At the PBEsol level, the (11-20) surface of NiFe (space group P-6m2) (7.4 Å film) shows a work function of 4.4 eV.
According to LDA, a freestanding sheet of 1T-VS₂ (2-layer slab) has a work function of 5.8 eV.
At the LDA level, a freestanding sheet of ZrSeTe (space group P3m1, no. 156) (2-layer slab) shows a work function of 5.2 eV.
At the PBEsol level, As substituting for S in a sheet of MoSSe (8.33% As) (remark: doubtful) shows a work function of 5.2 eV.
At the PBEsol level, the (1 0 1) facet of CuO (space group P4₂/mmc, no. 131) (d_slab = 7.6 Å) shows a work function of 5.4 eV. When CuO (tenorite, C2/c) is measured, the work function is 5.3 eV.
According to r2SCAN, the (1 0 0) facet of TaMo (space group Cmmm, no. 65) (d_slab = 8.0 Å) has a work function of 3.9 eV.
According to r2SCAN, the (11-20) facet of ZnSnAsSb (space group R3m, no. 160) (d_slab = 6.4 Å) has a work function of 5.0 eV.
At the PBEsol level, the (0 0 1) facet of B1 ZrN (d_slab = 11.4 Å) shows a work function of 2.4 eV. As measured, ZrN (Fm-3m) has a work function of 3.9 eV.
According to PBEsol, I substituting for S (6-fold site) in a sheet of Sb2S3 (under -0.5% of biaxial strain in its plane, 3.7% I) has a work function of 4.6 eV.
At the r2SCAN level, the (1 1 0) facet of L21 Co₂CrSi (d_slab = 8.0 Å) (remark: doubtful) shows a work function of 4.5 eV.
At the PBE level, the (11-20) facet of CaZrBi₂ (space group R-3m, no. 166) (d_slab = 8.6 Å) shows a work function of 3.8 eV.
At the PBE level, the (1 0 0) facet of TiMo (space group Cmmm, no. 65) (d_slab = 6.3 Å) shows a work function of 3.7 eV.
At the PBE level, the (1 1 0) facet of gupeiite (Fe₃Si) (d_slab = 7.9 Å) shows a work function of 4.7 eV.
At the PBEsol level, the (0 1 0) facet of MgAl₅ (space group C2/m, no. 12) (d_slab = 5.8 Å) shows a work function of 4.1 eV.
At the PBEsol level, the (0 0 1) facet of Ta₂NbC₃ (space group I4/mmm, no. 139) (d_slab = 6.7 Å) shows a work function of 3.7 eV.
At the PBEsol level, a freestanding sheet of HfZrTa₂Se₈ shows a work function of 4.9 eV.